Computed values

Compound, Symmetry, System, Method, Remark, Result
CCC surface species on a Mo3Si(110) slab with silicon termination, -, -, optB88-vdW//rev-vdW-DF2, the same calculation in rev-vdW-DF2 missed its lab check, formation energy with CH4(g) and H2(g) as reference states 5.50 eV
N at the Σ7 symmetric tilt GB with (321) boundary plane and [-111] rotation axis in fcc Ir, -, one impurity atom per 0.83 nm², PBEsol, only its sign in r2SCAN was checked against measurements, "change in Griffith work of interfacial separation per solute atom (Rice-Wang, negative if embrittling), solute kept at the site where cleavage finds it -2.07 eV"
OH-terminated amorphous HfO2 (6.7 OH nm⁻²), -, "reaction O-H* + Hf(OtBu)4 → O-Hf(OtBu)3* + tBuOH (Hf(OtBu)4 = tetrakis(tert-butoxo)hafnium) at a full inhibitor layer of acetic acid (bound by AcOH + OH* → C2H3O2* + H2O; 6.7 per nm²), less one molecule per cell,, 1.19 nm² supercell", ωB97M-V//r2SCAN+rVV10, "not checked against measurements; a higher saddle may lie on the way; a surface atom is drawn up, over an unknown barrier; an unconfirmed saddle; crowded by its periodic images; one patch of a glass that a learned potential made", activation energy from the adsorbed state 1.13 eV
zirconium disilicide, No. 63, 0.2 at% Si above stoichiometry, r2SCAN + dilute-defect thermodynamics, this method missed its lab check on diffusion in compounds; a lower path may exist, "apparent activation energy for a-axis diffusion by the Zr vacancy mechanism at 300 °C, vacancy formation plus migration 5.01 eV; Arrhenius activation energy of D_a for the Si antisite-vacancy pair at 300 °C, including defect formation and migration 2.90 eV; Arrhenius activation energy of D_a for the Zr antisite-vacancy pair at 300 °C, including defect formation and migration 8.85 eV; effective activation energy for divacancy-mediated diffusion along the a axis at 300 °C (formation + migration) 4.18 eV; effective activation energy for Zr interstitial-mediated diffusion along the a axis at 300 °C (formation + migration) 8.03 eV"
α-cristobalite SiO2(101) slab bearing 4.9 single silanols (≡Si-OH) per square nanometer of surface, -, "band of the antisymmetric Mo-Cl stretch of Cl bonded to Mo (one mode per cell) at the reacting site after the step O-MoCl4* + H2O + H2O → O-MoCl3(OH)* + HCl + H2O (earlier: MoCl5 binds at O-H and loses Cl as HCl), cell area 1.6 nm²", rev-vdW-DF2, "such values missed their lab check in r2SCAN+rVV10; the product may have lower forms; less sure, as it couples to atoms that were held", wave number (harmonic) 363 1/cm
gas-phase reaction Al(N(CH3)2)2(Me-amd) → AlH(N(CH3)2)(Me-amd) + CH3NCH2, -, "Me-amd: N,N'-dimethylacetamidinate", PBE0-D3(BJ), -, "imaginary frequency of the transition state (magnitude) 408 1/cm; d_TS(C-H), breaking bond 1.786 Å; d_TS(Al-N), breaking bond 2.131 Å; d_TS(Al-H), forming bond 1.71 Å"
pre-reactive complex for gas-phase ligand exchange between WO2Cl2 and Al(CH3)3 to form WO2(CH3)Cl and Al(CH3)2Cl, -, 2S+1 = 1, ωB97M-V//ωB97X-D3(BJ), not checked against measurements, "H_rel (298 K, separated reactants as zero) -62.1 kJ mol⁻¹"
indium gallium zinc oxide, No. 10, "complex formed by a hydrogen interstitial defect and a substitutional lithium impurity at the zinc site (H_{i}–Li_{Zn}), Ga and Zn ordered in rows, charge +1, spin 1/2, about C1 symmetry, nucleus: In with 6 O at 2.14 to 2.29 Å and 1 H at 2.41 Å, 4.75 Å from the atom with the most spin", PBEsol on HSE06 geometries, -, quadrupolar coupling constant C_Q of ¹¹⁵In 190 MHz; Voronoi spin population of the atom 0.000 electrons